{"compound": "RhPt2Bi4", "space_group": "No. 12", "method": "PET-MAD-S 1.6 (machine-learned potential)", "remark": "without LO-TO splitting", "highest zone-center phonon frequency [cm-1]": 154}
{"compound": "Cr3Si-type Nb3Si", "system": "Cu dopant on a Nb site, 1-in-24 replacement", "method": "DFT-PBEsol", "density of states within about 0.4 eV of the Fermi level [states/eV per atom]": 0.870}
{"compound": "Zr3Ge", "space_group": "No. 82", "method": "OFR2", "density of states within about 0.4 eV of the Fermi level [states/eV per atom]": 0.985}
{"compound": "LiAlH4", "space_group": "I41/a", "system": "(001) surface, 13.0 Å film", "method": "PBEsol+D3(BJ)", "electron affinity [eV]": 2.43}
{"compound": "Pd3Se", "space_group": "No. 63", "method": "PET-MAD-S 1.6 (machine-learned potential)", "volume [Å³/atom]": 16.5}
{"compound": "ZrTiSn", "space_group": "No. 129", "method": "r2SCAN+rVV10+SOC", "density of states within about 0.4 eV of the Fermi level [states/eV per atom]": 0.878}
{"compound": "ZnCuS2", "space_group": "No. 115", "method": "DFT-r2SCAN", "volume [Å³/atom]": 18.4}
{"compound": "LaSc5Zn4(110) surface", "space_group": "No. 123", "system": "9.4 Å thick", "method": "DFT-PBEsol", "density of states within about 0.2 eV of the Fermi level [states/eV per atom]": 1.269}
{"compound": "Ga2Al3P3Sb2", "space_group": "No. 44", "method": "PET-OMat-S (machine-learned potential)", "formation energy [eV/atom]": -0.32}
{"compound": "La3Al3Ga2SnO14", "space_group": "P321", "method": "GW (G₀W₀@r2SCAN)", "calculated band gap [eV]": 5.96}
{"compound": "Ag2MoBr6", "space_group": "No. 148", "method": "optB86b-vdW+SOC", "calculated band gap [eV]": 0.00}
{"compound": "BiVO4(010) surface", "space_group": "No. 60", "system": "11.9 Å thick", "method": "DFT-r2SCAN", "ionization energy [eV]": 7.70}